Compound, Space group, Case, Functional, Formation energy [eV/atom]
Mo2SSe3, P-3m1, P-3m1 order with 20% unlike pairs, PBE+D3(BJ), -0.8
hexagonal VNbC2, "P-6m2, #187", -, MS2, -0.4